DFT results

orthorhombic chromium uranate (CrUO$_{4}$) (space group Pbcn) was studied in Boltzmann equation in r2SCAN+U (remark: without scattering by spins), where its κ$_{lat}$ anisotropy ratio (max/min) at 300 K from BTE calculations using r2SCAN with a Hubbard U correction equals 1.80, its lowest directional κ$_{L}$ at 300 K (r2SCAN+U, phonon BTE) equals 7.32 W/(m·K) and its average lattice thermal conductivity at 300 K (r2SCAN+U) equals 10.78 W/(m·K). monoclinic cobalt metaphosphate (CoP$_{2}$O$_{6}$) (space group C2/c) was studied in Boltzmann equation in r2SCAN+U (remark: without scattering by spins), where its κ$_{lat}$ anisotropy ratio (max/min) at 300 K from BTE calculations using r2SCAN with a Hubbard U correction equals 1.37, its r2SCAN+U phonon thermal conductivity at 300 K in the direction of poorest heat conduction equals 1.36 W/(m·K) and its κ$_{l}$,avg (300 K, phonon BTE, r2SCAN+U) equals 1.58 W/(m·K).